Within r²SCAN, Sb dissolved in Cu is found to have a change in stacking fault energy per unit solute concentration of -8.07 mJ/m² per at.%, a SF energy of the undoped metal of 51.1 mJ/m² and a change in crystal volume due to one solute atom of 11.6 Å³.